Calculated properties

Calculations on Pt7ZnSi2 (100) [I4/mmm, tetragonal] (7.9 Å thick film) with r2SCAN yield an E_surf of 1.87 J m-2.

With HSE12s, we obtain for LiO2Cl [P42/ncm, tetragonal] a computed VBM–CBM gap of 4.81 eV.

With r²SCAN+rVV10, we obtain for tantalum-site tungsten (W_Ta) in 1:2 ordered perovskite barium calcium tantalate (sublattice concentration 1/6) a cell spin magnetic moment of 1 μ_B and a maximum atom-resolved spin moment of 0.413 μ_B.

Calculations on a neutral Ge vacancy (site 6 of 13) in Sn3Ge13 [Cm] (48-atom cell, Ge-rich) with PBEsol yield an E_f of 1.73 eV.

With PBEsol, we obtain for GaAlNP (110) [Pmc21, orthorhombic] (9.1 Å thick film) an electron affinity (EA) of 3.92 eV.

With r2SCAN, we obtain for Na2LiRhH6 (110) [Fm-3m, cubic] (10.2 Å thick film) an ionization energy of 5.68 eV.

Calculations on aluminum-site tin (Sn_Al) in Sc2ZnAl2 [P4/mbm, tetragonal] (sublattice concentration 1/16) with HSE06 yield an electronic density of states near the Fermi level (within about 0.4 eV) of 0.362 states/eV per atom.

Calculations on Ti2PdPt [C2/m] with r2SCAN yield a formation energy per atom of -0.80 eV/atom.

Calculations on Ni2AgAl3 (110) [P4/mmm, tetragonal] (8.1 Å thick film) with LDA yield an electronic density of states near the Fermi level (within about 0.2 eV) of 0.460 states/eV per atom.

With r2SCAN, we obtain for Sc4Ru8Ga2AlIn [I4/mmm, tetragonal] a computed VBM–CBM gap of 0.00 eV.

With HISS+SOC, we obtain for the (10-11) surface of RbBS2 [R-3c] (11.2 Å film) (remark: doubtful: it includes the strain energy of another functional's geometry) an E_surf of 0.15 J m-2.

With MACE-MPA-0 (machine-learned potential), we obtain for MgB2S4 [I4/m, tetragonal] a formation energy per atom of -0.63 eV/atom.

Calculations on magnesium-site lutetium (Lu_Mg) in NaCl-type magnesium selenide (sublattice concentration 1/27) with r2SCAN yield an a of 5.494 Å, a doped-site bond distance d_avg, averaged over the 6 nearest neighbours of 2.777 Å and a ΔV/V (per-atom volumes) of 1.142 %.

With r2SCAN, we obtain for a neutral missing titanium atom (v_Ti) (6-fold site) in Ti3GeN2 [P63/mmc, hexagonal] (48-atom host supercell) an electronic density of states near the Fermi level (within about 0.4 eV) of 0.455 states/eV per atom.

Calculations on La5Ni2Al [Fmmm, orthorhombic] with PBEsol yield an electronic density of states near the Fermi level (within about 0.4 eV) of 1.148 states/eV per atom.

Calculations on URuSn [P-62m] with PBEsol yield a magnetization M of 0.44 Bohr magnetons per atom.

With HSE06, we obtain for the (001) surface of Ti2Rh [I4/mmm] (19.4 Å film) a vacuum work function of 4.41 eV.

Calculations on Zr5Zn (110) [P4/mmm, tetragonal] (6.7 Å thick film) with r2SCAN yield a vacuum work function of 3.91 eV.

With optB88-vdW, we obtain for neutral oxygen in an interstitial position (O_i) in TaCr3Al2C2 [P3m1, trigonal] (supercell size: 32 atoms, reference: pure elements) (remark: doubtful: it includes the strain energy of another functional's geometry) an E_f of -2.59 eV.

With r²SCAN+rVV10, we obtain for Na2SrCoO4 (100) [I-4, tetragonal] (8.5 Å thick film) an ionization energy of 5.19 eV.

With PBEsol, we obtain for Sc2Mo2B3 [P-1, triclinic] a computed VBM–CBM gap of 0.00 eV.

With SG4, we obtain for a neutral missing barium atom (v_Ba) (14-fold site) in Ba6PdN [C2/m, monoclinic] (supercell size: 32 atoms, reference: pure elements) (remark: doubtful: it includes the strain energy of another functional's geometry) an E_f of 1.13 eV.

With r²SCAN+D3(BJ)-ATM, we obtain for KCd2F5 (100) [Immm, orthorhombic] (8.7 Å thick film) an electron affinity (EA) of 3.26 eV.

Calculations on Ta8Ru (110) [I4/mmm, tetragonal] (20.7 Å thick film) with HSE06 (remark: doubtful: it includes the strain energy of another functional's geometry) yield an E_surf of 2.80 J m-2.